First-principles data

Q: What does PBEsol+D3 give for α-cristobalite SiO<sub>2</sub> [P4<sub>1</sub>2<sub>1</sub>2] (+2% biaxial strain parallel to (110))?
A: The computed band gap E<sub>g</sub> is 5.61 eV.
As measured, unstrained SiO2 (phase not stated) has a band gap of 9.0 eV (indirect).

Task: estimate the HSE06 result for HfNbC<sub>2</sub> [R-3m] (+2% biaxial strain parallel to (11-20)) (remark: doubtful: the average over energy may be far from the value at the Fermi level itself, and can even change the other way).
Answer: D(E) averaged from about 0.2 eV below to about 0.2 eV above E<sub>F</sub> 0.282 states/eV per atom

Q: What does EAM (force field) give for hexagonal close-packed Al (strained +3.6% in shear between [1-100] and [0001])?
A: The min. optical phonon freq. at Γ (imag. as negative) is 116.8 cm-1.

Q: What does LDA give for scheelite CaWO<sub>4</sub>?
A: The ΔE<sub>f</sub> is -3.00 eV per atom.
Measurements on it find a formation enthalpy of -381.5 kcal/mol (298 K, hydrogen reduction equilibrium).

Q: What does HSE06 give for Cu<sub>2</sub>CdGeTe<sub>2</sub>Se<sub>2</sub> [C2]?
A: The computed direct band gap is 0.817 eV and the hole conductivity effective mass (directional harmonic mean) is 0.206 mₑ.

Q: What does AM05 give for Ca<sub>3</sub>W<sub>2</sub>As<sub>6</sub> [I4/mmm]?
A: The D(E) averaged from about 0.4 eV below to about 0.4 eV above E<sub>F</sub> is 0.549 states/eV per atom.

Q: What does r2SCAN give for CuTeF<sub>6</sub> [Fm-3m]?
A: The mass per unit volume is 3.776 g/cm3, the mean nearest-neighbor separation is 2.028 Å, the a is 8.127 Å and the average Cu-site bond length (6 nearest neighbors) is 2.027 Å.

Q: What does GW (G0W0 from HSE06) give for PbCdBr<sub>2</sub>I<sub>2</sub> [C2/m]?
A: The computed band gap E<sub>g</sub> is 4.23 eV.